Simulation summary

unimolecular rate theory on r2SCAN-D4//PBE0-D3(BJ) run on gaseous RhCl(CO)2, 10 Pa in 100 Pa of N2 (remark: the same calculation in ωB97M-V missed its lab check on main-group rates; faster routes may be missing) finished: common logarithm of the upper bound to the total one-step unimolecular thermal decomposition rate in s⁻¹ at 100 °C = -15.9, common logarithm of the upper bound to the total one-step unimolecular thermal decomposition rate in s⁻¹ at 200 °C = -8.5, common logarithm of the upper bound to the total one-step unimolecular thermal decomposition rate in s⁻¹ at 300 °C = -3.8, common logarithm of the upper bound to the total one-step unimolecular thermal decomposition rate in s⁻¹ at 400 °C = -0.5